Simulation summary

[DFT (PBEsol)] antipolar HfO2 (Pbca) with La at 12.5% of cation sites and 3.12% of O sites left vacant for charge compensation, dopants filling neighbouring cation planes sequentially, planes normal to c of the polar phase, Hf28La4O62 supercell, zero stress (remark: not checked against measurements): shortest pseudocubic lattice parameter = 5.076 angstrom, intermediate-length cell edge in the pseudocubic setting = 5.137 angstrom, longest pseudocubic lattice constant = 5.237 angstrom
[r2SCAN+rVV10] polar orthorhombic Hf0.5Zr0.5O2 (space group Pca2_1) with 6.25% of the cations replaced by Al and 6.25% by Ta, Hf14Zr14Al2Ta2O64 SQS supercell, one configuration, matched to the polar phase's (001) plane at -2% biaxial strain, own lowest-energy orientation (remark: not checked against measurements): shortest pseudocubic lattice parameter = 4.898 angstrom, intermediate-length cell edge in the pseudocubic setting = 5.147 angstrom, longest pseudocubic lattice constant = 5.264 angstrom
[DFT-LDA] Sc-doped m-ZrO2 (P21/c), 12.5 cat% Sc, with 3.12% compensating O vacancies, Zr28Sc4O62 SQS supercell, one configuration, matched to the polar phase's (001) plane at +2% biaxial strain, own lowest-energy orientation (remark: not checked against measurements): shortest pseudocubic lattice parameter = 5.116 angstrom, intermediate-length cell edge in the pseudocubic setting = 5.125 angstrom, longest pseudocubic lattice constant = 5.251 angstrom
[DFT-LDA] polar orthorhombic (Pca21) ZrO2 with Sn on 6.25% of the cation sites, clamped to the polar phase's (111) plane at +2% biaxial strain, in its own lowest orientation, one quasi-random Zr30Sn2O64 cell (remark: not checked against measurements): shortest pseudocubic lattice parameter = 5.050 angstrom, intermediate-length cell edge in the pseudocubic setting = 5.061 angstrom, longest pseudocubic lattice constant = 5.270 angstrom
[DFT-LDA] Y/Cl co-substituted tetragonal Hf0.5Zr0.5O2 of space group P42/nmc, with Y on 6.25% of cation sites and Cl on 3.12% of anion sites, fully relaxed Hf15Zr15Y2O62Cl2 supercell, one special quasi-random structure (remark: not checked against measurements; the tetragonal cell is distorted, and is tetragonal only on average): shortest pseudocubic lattice parameter = 5.078 angstrom, intermediate-length cell edge in the pseudocubic setting = 5.082 angstrom, longest pseudocubic lattice constant = 5.184 angstrom
[r2SCAN+rVV10] antipolar orthorhombic (Pbca) Hf0.5Zr0.5O2 with Ce on 12.5% of the cation sites, clamped to the polar phase's (111) plane at +2% biaxial strain, in its own lowest orientation, one quasi-random Hf14Zr14Ce4O64 cell (remark: not checked against measurements): shortest pseudocubic lattice parameter = 5.128 angstrom, intermediate-length cell edge in the pseudocubic setting = 5.160 angstrom, longest pseudocubic lattice constant = 5.319 angstrom
[DFT (r2SCAN)] antipolar Pbca phase of ZrO2 with Ba and Nb substituted on 3.12% and 6.25% of the cation sites, respectively, fully relaxed Zr29Nb2BaO64 supercell, one special quasi-random structure (remark: not checked against measurements): shortest pseudocubic lattice parameter = 5.059 angstrom, intermediate-length cell edge in the pseudocubic setting = 5.118 angstrom, longest pseudocubic lattice constant = 5.283 angstrom
[DFT (PBEsol)] antipolar o-Hf0.5Zr0.5O2 (Pbca) with 3.12% anion-site N doping compensated by V_O on 1.56% of O sites, Hf16Zr16O61N2 SQS supercell, one configuration, matched to the polar phase's (111) plane at +2% biaxial strain, own lowest-energy orientation (remark: not checked against measurements): shortest pseudocubic lattice parameter = 5.071 angstrom, intermediate-length cell edge in the pseudocubic setting = 5.106 angstrom, longest pseudocubic lattice constant = 5.272 angstrom
[DFT (r2SCAN)] monoclinic Hf0.5Zr0.5O2 of space group P21/c doped with La (6.25% of cation sites) and Gd (6.25% of cation sites), compensated by vacancies on 3.12% of O sites, fully relaxed Hf14Zr14La2Gd2O62 supercell, one special quasi-random structure (remark: not checked against measurements): shortest pseudocubic lattice parameter = 5.178 angstrom, intermediate-length cell edge in the pseudocubic setting = 5.252 angstrom, longest pseudocubic lattice constant = 5.341 angstrom
[DFT (r2SCAN)] Hf0.75Zr0.25O2 + 6.25 at.% Ba (cation basis), orthorhombic Pbca, antipolar, with 3.12% of O sites empty to balance the dopant charge, fully relaxed Hf23Zr7Ba2O62 supercell, one special quasi-random structure (remark: not checked against measurements): shortest pseudocubic lattice parameter = 5.017 angstrom, intermediate-length cell edge in the pseudocubic setting = 5.134 angstrom, longest pseudocubic lattice constant = 5.289 angstrom
[DFT-LDA] antipolar Pbca phase of ZrO2 with Y and W substituted on 12.5% and 6.25% of the cation sites, respectively, fully relaxed Zr26Y4W2O64 supercell, one special quasi-random structure (remark: not checked against measurements): shortest pseudocubic lattice parameter = 5.012 angstrom, intermediate-length cell edge in the pseudocubic setting = 5.054 angstrom, longest pseudocubic lattice constant = 5.225 angstrom
[DFT (PBEsol)] antipolar orthorhombic (Pbca) Hf0.5Zr0.5O2, clamped to the polar phase's (101) plane at +3% biaxial strain, in its own lowest orientation, one quasi-random Hf16Zr16O64 cell (remark: not checked against measurements): shortest pseudocubic lattice parameter = 5.099 angstrom, intermediate-length cell edge in the pseudocubic setting = 5.144 angstrom, longest pseudocubic lattice constant = 5.185 angstrom